transition-state theory on optB88-vdW//r2SCAN+rVV10 (no better than guessing on published processes) gives the initial uptake of bis(acetylacetonato)dioxomolybdenum with no inhibitor on TiN(111), with a full layer of O in the places of the next N, and H on one O in three versus amorphous Si3N4 with 4.3 NH2 and 4.3 NH per nm² (precursor partial pressure 10 Pa) (remark: r2SCAN+rVV10 missed its lab check on sticking probabilities; first steps on ideal surfaces, not a film's selectivity; one patch of a glass that a learned potential made; the limits are for a further step that takes 1 s or no time; the slab has a lower form; this approach missed its lab check on selectivity; uptake on Si3N4 may be too low; uptake on oxidised TiN may be too low) a lower-bound log₁₀ uptake-rate ratio, oxidised TiN/Si3N4, at 250 °C of -5.1 and a log10 of the oxidized-TiN/Si3N4 uptake rate ratio, upper limit, at 250 °C of 0.8.